First-principles data

r2SCAN+rVV10 gives initially bare α-Al2O3(0001), after adsorbing 7.3 HCl per nm² (1.37 nm² cell) (remark: a rebuilt layer, which a real surface needn't reach; from a provisional projection) a mean ICOHP per H-O bond, added H with 1 O neighbors of -9.11 eV and a mean hydrogen–oxygen bond order (ICOBI) for added hydrogen bound to 1 O of 0.75.
r2SCAN+rVV10 gives hydroxylated bixbyite In2O3(111) (3.4 bridging OH/nm²) after adsorption of 3.4 HF/nm² (1.78 nm² supercell) (remark: a rebuilt layer, which a real surface needn't reach; from a provisional projection) a mean ICOHP per H-O bond, added H with 1 O neighbors of -9.08 eV and a mean hydrogen–oxygen bond order (ICOBI) for added hydrogen bound to 1 O of 0.75.
r2SCAN+rVV10 gives HCl-adsorbed rutile SnO2(110) (surface density 7.0 HCl nm⁻², no preadsorbed species) (1.29 nm² supercell) (remark: a rebuilt layer, which a real surface needn't reach; from a provisional projection; sensitive to the slab's thickness) a mean ICOHP per H-O bond, added H with 1 O neighbors of -8.70 eV and a mean hydrogen–oxygen bond order (ICOBI) for added hydrogen bound to 1 O of 0.69.
r2SCAN+rVV10 predicts that HF/m-HfO2(-111) at a coverage of 0.8 HF per nm², starting from the clean surface (1.31 nm² supercell) (remark: a rebuilt layer, which a real surface needn't reach; from a provisional projection) has a mean ICOHP per H-O bond, added H with 1 O neighbors of -9.44 eV and a mean hydrogen–oxygen bond order (ICOBI) for added hydrogen bound to 1 O of 0.80.
r2SCAN+rVV10 gives initially bare MgO(100), after adsorbing 17.0 HF per nm² (1.41 nm² cell) (remark: a rebuilt layer, which a real surface needn't reach; from a provisional projection) a mean ICOHP per H-O bond, added H with 1 O neighbors of -9.41 eV and a mean hydrogen–oxygen bond order (ICOBI) for added hydrogen bound to 1 O of 0.76.
r2SCAN+rVV10 predicts that a rearranged form of bare β-Ga2O3(010), after adsorbing 2.9 HF per nm² (1.37 nm² cell) (remark: a rebuilt layer, which a real surface needn't reach; from a provisional projection) has a mean ICOHP per H-O bond, added H with 1 O neighbors of -8.99 eV and a mean hydrogen–oxygen bond order (ICOBI) for added hydrogen bound to 1 O of 0.75.
r2SCAN+rVV10 gives the (111) surface of cubic bixbyite Y2O3, initially clean, following adsorption of 9.3 HCl nm⁻² (1.94 nm² supercell) (remark: a rebuilt layer, which a real surface needn't reach; from a provisional projection) a mean ICOHP per H-O bond, added H with 1 O neighbors of -9.15 eV and a mean hydrogen–oxygen bond order (ICOBI) for added hydrogen bound to 1 O of 0.75.
r2SCAN+rVV10 predicts that HCl-adsorbed hydroxylated hexagonal La2O3(0001) (0.8 HCl nm⁻², rearranged OH termination) (1.20 nm² supercell) (remark: from a provisional projection) has a mean ICOHP per H-O bond, added H with 1 O neighbors of -9.24 eV and a mean hydrogen–oxygen bond order (ICOBI) for added hydrogen bound to 1 O of 0.79.
r2SCAN+rVV10 predicts that a rearranged form of fluorinated monoclinic ZrO2(-111), with F, after adsorbing 1.5 HF per nm² (1.33 nm² cell) (remark: from a provisional projection) has a mean ICOHP per H-O bond, added H with 1 O neighbors of -9.50 eV and a mean hydrogen–oxygen bond order (ICOBI) for added hydrogen bound to 1 O of 0.72.
r2SCAN+rVV10 predicts that the hydroxylated (0001) surface of wurtzite ZnO, bearing 5.6 bridging OH per nm², after uptake of 5.5 HCl per nm² (1.08 nm² supercell) (remark: a rebuilt layer, which a real surface needn't reach; from a provisional projection; the polar slab has an unscreened field) has a mean ICOHP per H-O bond, added H with 1 O neighbors of -8.91 eV and a mean hydrogen–oxygen bond order (ICOBI) for added hydrogen bound to 1 O of 0.72.
r2SCAN+rVV10 predicts that α-quartz SiO2(0001) with an initial geminal silanol density of 9.7 OH nm⁻², following HF adsorption at 2.8 nm⁻² (1.44 nm² supercell) (remark: from a provisional projection) has a mean ICOHP per H-O bond, added H with 1 O neighbors of -9.23 eV and a mean hydrogen–oxygen bond order (ICOBI) for added hydrogen bound to 1 O of 0.77.
r2SCAN+rVV10 gives hydroxylated anatase TiO2(001) (4.7 nm⁻² terminal OH) with 4.7 nm⁻² adsorbed HCl (1.28 nm² supercell) (remark: from a provisional projection) a mean ICOHP per H-O bond, added H with 1 O neighbors of -8.91 eV and a mean hydrogen–oxygen bond order (ICOBI) for added hydrogen bound to 1 O of 0.71.